Computed values

Formula	Symmetry	Method	Remark	ω$_{max}$(Γ) [cm⁻¹]
BaNi2Cd	R-3m	hybrid DFT (HSE06)	without LO-TO splitting	210